bare hexagonal La2O3(0001), F atom (bonded to 3 La of the surface) of reacted F2 (split into 2 × F (on La)), coverage 0.83 per nm² / r2SCAN+rVV10 (remark: other products may be lower) / shortest bond length F-La (to the surface) 2.39 Å / longest bond length F-La (to the surface) 2.79 Å / height above the adsorbate-free surface's top heavy atom 0.7 Å